Computed values

| formula | system | theory | remark | result |
|---|---|---|---|---|
| baddeleyite-type HfO2 | Mg substitutional on Hf neighboring a Sn substitutional on Hf (Mg_{Hf}–Sn_{Hf}), defect charge of -2 | r²SCAN | such values missed their lab check | initial-state O 1s ΔBE referenced to the defect-free host (1 atom, distance to defect center 3.1 Å, algebraic minimum over 2 nonequivalent sites at that distance) -0.89 eV; O 1s BE(defective) − BE(pristine), initial state only, single atom, higher-valued of 2 kinds of site at 3.1 Å from the defect centre -0.62 eV; initial-state O 1s ΔBE referenced to the defect-free host (1 atom, distance to defect center 3.3 Å, algebraic minimum over 2 nonequivalent sites at that distance) -0.94 eV; O 1s BE(defective) − BE(pristine), initial state only, single atom, higher-valued of 2 kinds of site at 3.3 Å from the defect centre -0.23 eV; initial-state O 1s ΔBE referenced to the defect-free host (1 atom, distance to defect center 3.5 Å, algebraic minimum over 2 nonequivalent sites at that distance) -0.98 eV; O 1s BE(defective) − BE(pristine), initial state only, single atom, higher-valued of 2 kinds of site at 3.5 Å from the defect centre -0.22 eV |
| monoclinic ZrO2 | Al substitutional on Zr neighboring a C substitutional on O (Al_{Zr}–C_{O}), defect charge +3, O site with CN = 3, host d(O–Zr) = 2.05–2.16 Å | r²SCAN | such values missed their lab check | initial-state O 1s ΔBE referenced to the defect-free host (1 atom, distance to defect center 3.6 Å, algebraic minimum over 2 nonequivalent sites at that distance) 0.59 eV; O 1s BE(defective) − BE(pristine), initial state only, single atom, higher-valued of 2 kinds of site at 3.6 Å from the defect centre 1.08 eV; initial-state ΔBE(O 1s) vs. defect-free crystal (single atom at r = 3.9 Å from defect center) 0.52 eV; initial-state ΔBE(O 1s) vs. defect-free crystal (single atom at r = 5.6 Å from defect center) 0.80 eV |